DFT results

Within r²SCAN with HSE06 band edges, Sb on Mg's site in MgZn3Se4 (space group P-43m) (an ordered alloy, with the pure elements as reservoirs) (remark: not checked against measurements) is found to have a midgap formation energy of 3.83 eV and a lowest-formation-energy charge state at midgap of 1 e.

Within PBEsol on HSE06 geometries, the magnesium–calcium complex (Mg_Ga–Ca_Ga) in wurtzite GaN (charge 0, spin 1, about C1 symmetry, nucleus: Mg with 4 N at 2.00 to 2.09 Å, part of the defect, 2.09 Å from the atom with the most spin) is found to have a ²⁵Mg NQCC of 8.84 MHz and an atomic spin population (Voronoi partitioning) of 0.003 electrons.